First-principles data

r2SCAN + Boltzmann transport with a constant mean free path predicts that Y₂Ir₃Ge₅ [No. 72] (r2SCAN structure, axes c < a < b) (remark: this method missed its lab check; the bands' parts of the mean Hall coefficient nearly cancel, so unequal scattering could change even its sign) has an effective carrier density derived from the magnitude of the averaged Hall coefficient at 295 K of 1.64 ×10²² cm⁻³ and a μ_Hall/ℓ (T = 295 K, MFP ℓ in nm) of 1.26 cm²/Vs.

r2SCAN + Boltzmann transport with a constant mean free path gives ZrTiAs [I4/mmm] (r2SCAN structure) (remark: this method missed its lab check; so anisotropic that a polycrystal's value can lie far from the mean) an effective carrier density derived from the magnitude of the averaged Hall coefficient at 295 K of 0.718 ×10²² cm⁻³ and a μ_Hall/ℓ (T = 295 K, MFP ℓ in nm) of 4.95 cm²/Vs.

r2SCAN + spin-orbit coupling + Boltzmann transport with a constant mean free path gives Nb₅N₆ [No. 193] (r2SCAN structure) (remark: the same calculation in r2SCAN missed its lab check) an effective carrier density derived from the magnitude of the averaged Hall coefficient at 295 K of 1.60 ×10²² cm⁻³ and a μ_Hall/ℓ (T = 295 K, MFP ℓ in nm) of 2.10 cm²/Vs.

PBEsol + Boltzmann transport with a constant mean free path predicts that K₆ZnBi₅ [No. 59] (r2SCAN structure, axes a < c < b) (remark: the same calculation in r2SCAN missed its lab check; without dispersion, so weakly bound layers or chains may lie too far apart; its Fermi surface is small, so slight doping could change this greatly; the mean Hall coefficient's sign depends on the scattering that is assumed; so anisotropic that a polycrystal's value can lie far from the mean; numerically unsure, as it hardly conducts in one direction) has an effective carrier density derived from the magnitude of the averaged Hall coefficient at 295 K of 0.0504 ×10²² cm⁻³.

HSE06 + Boltzmann transport with a constant mean free path predicts that Sc2Ni2Sn [P4/mbm] (r2SCAN structure) (remark: the same calculation in r2SCAN missed its lab check; the mean Hall coefficient's sign depends on the scattering that is assumed; so anisotropic that a polycrystal's value can lie far from the mean) has an effective carrier density derived from the magnitude of the averaged Hall coefficient at 295 K of 1.58 ×10²² cm⁻³ and a μ_Hall/ℓ (T = 295 K, MFP ℓ in nm) of 2.87 cm²/Vs.

r2SCAN + spin-orbit coupling + Boltzmann transport with a constant mean free path gives ThSi2-type YSi2 [I41/amd] (r2SCAN structure) (remark: the same calculation in r2SCAN missed its lab check) an effective carrier density derived from the magnitude of the averaged Hall coefficient at 295 K of 2.97 ×10²² cm⁻³ and a μ_Hall/ℓ (T = 295 K, MFP ℓ in nm) of 1.70 cm²/Vs.

PBEsol + Boltzmann transport with a constant mean free path predicts that Ti₂P [No. 189] (r2SCAN structure) (remark: the same calculation in r2SCAN missed its lab check) has an effective carrier density derived from the magnitude of the averaged Hall coefficient at 295 K of 1.85 ×10²² cm⁻³ and a μ_Hall/ℓ (T = 295 K, MFP ℓ in nm) of 1.62 cm²/Vs.

r2SCAN + Boltzmann transport with a constant mean free path gives Lu₂CoGa₈ [No. 123] (r2SCAN structure) (remark: this method missed its lab check; so anisotropic that a polycrystal's value can lie far from the mean) an effective carrier density derived from the magnitude of the averaged Hall coefficient at 295 K of 2.17 ×10²² cm⁻³ and a μ_Hall/ℓ (T = 295 K, MFP ℓ in nm) of 2.06 cm²/Vs.

LAK + Boltzmann transport with a constant mean free path gives tetragonal Ni₁₂P₅ (r2SCAN structure) (remark: the same calculation in r2SCAN missed its lab check) an effective carrier density derived from the magnitude of the averaged Hall coefficient at 295 K of 13.6 ×10²² cm⁻³ and a μ_Hall/ℓ (T = 295 K, MFP ℓ in nm) of 0.299 cm²/Vs.

PBEsol + Boltzmann transport with a constant mean free path predicts that Cu₃Sn [No. 194] (r2SCAN structure) (remark: the same calculation in r2SCAN missed its lab check) has an effective carrier density derived from the magnitude of the averaged Hall coefficient at 295 K of 3.98 ×10²² cm⁻³ and a μ_Hall/ℓ (T = 295 K, MFP ℓ in nm) of 1.59 cm²/Vs.

r2SCAN + Boltzmann transport with a constant mean free path gives fluorite-type YH₂ (r2SCAN structure) (remark: this method missed its lab check) an effective carrier density derived from the magnitude of the averaged Hall coefficient at 295 K of 48.6 ×10²² cm⁻³ and a μ_Hall/ℓ (T = 295 K, MFP ℓ in nm) of 0.0852 cm²/Vs.

r2SCAN + Boltzmann transport with a constant mean free path gives CsCu₄Se₃ [No. 123] (r2SCAN structure) (remark: this method missed its lab check; so anisotropic that a polycrystal's value can lie far from the mean) an effective carrier density derived from the magnitude of the averaged Hall coefficient at 295 K of 0.618 ×10²² cm⁻³ and a μ_Hall/ℓ (T = 295 K, MFP ℓ in nm) of 3.05 cm²/Vs.

r2SCAN + spin-orbit coupling + Boltzmann transport with a constant mean free path gives Ca7Ni4Sn13 [P4/m] (r2SCAN structure) (remark: the same calculation in r2SCAN missed its lab check; so anisotropic that a polycrystal's value can lie far from the mean) an effective carrier density derived from the magnitude of the averaged Hall coefficient at 295 K of 0.513 ×10²² cm⁻³ and a μ_Hall/ℓ (T = 295 K, MFP ℓ in nm) of 4.00 cm²/Vs.

r2SCAN + spin-orbit coupling + Boltzmann transport with a constant mean free path predicts that HfB₁₂ [No. 225] (r2SCAN structure) (remark: the same calculation in r2SCAN missed its lab check) has an effective carrier density derived from the magnitude of the averaged Hall coefficient at 295 K of 2.74 ×10²² cm⁻³ and a μ_Hall/ℓ (T = 295 K, MFP ℓ in nm) of 1.75 cm²/Vs.

LAK + Boltzmann transport with a constant mean free path gives HfCoAs [No. 62] (r2SCAN structure, axes b < a < c) (remark: the same calculation in r2SCAN missed its lab check; its Fermi surface is small, so slight doping could change this greatly) an effective carrier density derived from the magnitude of the averaged Hall coefficient at 295 K of 0.225 ×10²² cm⁻³ and a μ_Hall/ℓ (T = 295 K, MFP ℓ in nm) of 1.52 cm²/Vs.

r2SCAN + spin-orbit coupling + Boltzmann transport with a constant mean free path predicts that ThCr2Si2-type SrPd₂Sb₂ (r2SCAN structure) (remark: the same calculation in r2SCAN missed its lab check) has an effective carrier density derived from the magnitude of the averaged Hall coefficient at 295 K of 12.8 ×10²² cm⁻³ and a μ_Hall/ℓ (T = 295 K, MFP ℓ in nm) of 0.311 cm²/Vs.

PBEsol + Boltzmann transport with a constant mean free path gives LiSrGe₂ [No. 62] (r2SCAN structure, axes b < a < c) (remark: the same calculation in r2SCAN missed its lab check; so anisotropic that a polycrystal's value can lie far from the mean) an effective carrier density derived from the magnitude of the averaged Hall coefficient at 295 K of 1.05 ×10²² cm⁻³ and a μ_Hall/ℓ (T = 295 K, MFP ℓ in nm) of 1.93 cm²/Vs.

LAK + Boltzmann transport with a constant mean free path predicts that Lu₂Au₂In [No. 127] (r2SCAN structure) (remark: the same calculation in r2SCAN missed its lab check; so anisotropic that a polycrystal's value can lie far from the mean) has an effective carrier density derived from the magnitude of the averaged Hall coefficient at 295 K of 6.12 ×10²² cm⁻³ and a μ_Hall/ℓ (T = 295 K, MFP ℓ in nm) of 0.628 cm²/Vs.

r2SCAN + spin-orbit coupling + Boltzmann transport with a constant mean free path predicts that LiMg2Ga [Fm-3m] (r2SCAN structure) (remark: the same calculation in r2SCAN missed its lab check) has an effective carrier density derived from the magnitude of the averaged Hall coefficient at 295 K of 5.77 ×10²² cm⁻³ and a μ_Hall/ℓ (T = 295 K, MFP ℓ in nm) of 0.447 cm²/Vs.

LAK + Boltzmann transport with a constant mean free path predicts that YB₄ [No. 127] (r2SCAN structure) (remark: the same calculation in r2SCAN missed its lab check; so anisotropic that a polycrystal's value can lie far from the mean) has an effective carrier density derived from the magnitude of the averaged Hall coefficient at 295 K of 1.00 ×10²² cm⁻³ and a μ_Hall/ℓ (T = 295 K, MFP ℓ in nm) of 2.04 cm²/Vs.

LAK + Boltzmann transport with a constant mean free path predicts that BaCu₄As₂ [No. 166] (r2SCAN structure) (remark: the same calculation in r2SCAN missed its lab check) has an effective carrier density derived from the magnitude of the averaged Hall coefficient at 295 K of 1.02 ×10²² cm⁻³ and a μ_Hall/ℓ (T = 295 K, MFP ℓ in nm) of 1.75 cm²/Vs.

r2SCAN + spin-orbit coupling + Boltzmann transport with a constant mean free path gives Chevrel phase LiMo₆S₈ (r2SCAN structure) (remark: the same calculation in r2SCAN missed its lab check) an effective carrier density derived from the magnitude of the averaged Hall coefficient at 295 K of 9.54 ×10²² cm⁻³ and a μ_Hall/ℓ (T = 295 K, MFP ℓ in nm) of 0.186 cm²/Vs.

PBEsol + Boltzmann transport with a constant mean free path gives η-AuSn₄ [No. 68] (r2SCAN structure, axes c < a < b) (remark: the same calculation in r2SCAN missed its lab check) an effective carrier density derived from the magnitude of the averaged Hall coefficient at 295 K of 13.3 ×10²² cm⁻³ and a μ_Hall/ℓ (T = 295 K, MFP ℓ in nm) of 0.353 cm²/Vs.

HSE06 + Boltzmann transport with a constant mean free path gives Li2AuSn2 [I41/amd] (r2SCAN structure) (remark: the same calculation in r2SCAN missed its lab check) an effective carrier density derived from the magnitude of the averaged Hall coefficient at 295 K of 0.989 ×10²² cm⁻³ and a μ_Hall/ℓ (T = 295 K, MFP ℓ in nm) of 3.29 cm²/Vs.

r2SCAN + Boltzmann transport with a constant mean free path gives YCoGe2 [Cmcm] (r2SCAN structure, axes c < a < b) (remark: this method missed its lab check; so anisotropic that a polycrystal's value can lie far from the mean) an effective carrier density derived from the magnitude of the averaged Hall coefficient at 295 K of 3.65 ×10²² cm⁻³ and a μ_Hall/ℓ (T = 295 K, MFP ℓ in nm) of 1.26 cm²/Vs.

r2SCAN + Boltzmann transport with a constant mean free path gives CaAu₂Ge₂ [No. 139] (r2SCAN structure) (remark: this method missed its lab check; the bands' parts of the mean Hall coefficient nearly cancel, so unequal scattering could change even its sign) an effective carrier density derived from the magnitude of the averaged Hall coefficient at 295 K of 7.75 ×10²² cm⁻³ and a μ_Hall/ℓ (T = 295 K, MFP ℓ in nm) of 0.562 cm²/Vs.

PBEsol + Boltzmann transport with a constant mean free path predicts that ZrGa₂ [No. 65] (r2SCAN structure, axes a < c < b) (remark: the same calculation in r2SCAN missed its lab check) has an effective carrier density derived from the magnitude of the averaged Hall coefficient at 295 K of 1.58 ×10²² cm⁻³ and a μ_Hall/ℓ (T = 295 K, MFP ℓ in nm) of 2.16 cm²/Vs.

LAK + Boltzmann transport with a constant mean free path gives Zr5Sn3C [P63/mcm] (r2SCAN structure) (remark: the same calculation in r2SCAN missed its lab check; so anisotropic that a polycrystal's value can lie far from the mean) an effective carrier density derived from the magnitude of the averaged Hall coefficient at 295 K of 1.57 ×10²² cm⁻³ and a μ_Hall/ℓ (T = 295 K, MFP ℓ in nm) of 1.78 cm²/Vs.

HSE06 + Boltzmann transport with a constant mean free path predicts that B2 LuAu (r2SCAN structure) (remark: the same calculation in r2SCAN missed its lab check) has an effective carrier density derived from the magnitude of the averaged Hall coefficient at 295 K of 8.79 ×10²² cm⁻³ and a μ_Hall/ℓ (T = 295 K, MFP ℓ in nm) of 0.659 cm²/Vs.

LAK + Boltzmann transport with a constant mean free path predicts that La2Ru3Ge5 [Ibam] (r2SCAN structure, axes c < a < b) (remark: the same calculation in r2SCAN missed its lab check; so anisotropic that a polycrystal's value can lie far from the mean) has an effective carrier density derived from the magnitude of the averaged Hall coefficient at 295 K of 0.255 ×10²² cm⁻³ and a μ_Hall/ℓ (T = 295 K, MFP ℓ in nm) of 3.09 cm²/Vs.

PBEsol + Boltzmann transport with a constant mean free path predicts that Hf₃Sb [No. 82] (r2SCAN structure) (remark: the same calculation in r2SCAN missed its lab check; so anisotropic that a polycrystal's value can lie far from the mean) has an effective carrier density derived from the magnitude of the averaged Hall coefficient at 295 K of 1.52 ×10²² cm⁻³ and a μ_Hall/ℓ (T = 295 K, MFP ℓ in nm) of 0.921 cm²/Vs.

r2SCAN + Boltzmann transport with a constant mean free path predicts that CaNi₂Zn₃ [No. 191] (r2SCAN structure) (remark: this method missed its lab check; may not be converged; so anisotropic that a polycrystal's value can lie far from the mean) has an effective carrier density derived from the magnitude of the averaged Hall coefficient at 295 K of 5.14 ×10²² cm⁻³ and a μ_Hall/ℓ (T = 295 K, MFP ℓ in nm) of 0.986 cm²/Vs.